DFT results

| Compound | Space group | Method | Density [g/cm³] | Average nearest-neighbour interatomic distance [angstrom] | a [angstrom] | c lattice constant [angstrom] | Mean bond length between the Au site and its 2 nearest neighbours [angstrom] |
|---|---|---|---|---|---|---|---|
| BiAuS₂ | R3̄m | r2SCAN | 6.824 | 2.410 | 4.219 | 22.26 | 2.270 |